Calculated properties

crystal, symmetry, method, remark, result
MnRhZrO5, P21/c, r2SCAN+U, -, density 6.21 g/cm³; energy above competing phases 51 meV/atom
RuPoBr₆, "Cm, no. 8", r2SCAN+rVV10, the magnetic order is undecided, largest atomic moment 0.95 μB; magnetisation 0.05 T; lead of parallel spins over the best other order 0.0 meV per magnetic atom
NaCaNi2Ti8N12, Pmma, PBEsol+DMFT at 600 K with a fixed double counting, -, "magnetic ions' share of the states at the poorer edge of the gap by DMFT, taken as 0 if there is no gap or a wide band sets it 0.00 %"
BiSb₂S₅, "C2/m, no. 12", r2SCAN+rVV10, -, volume 25.1 Å³/atom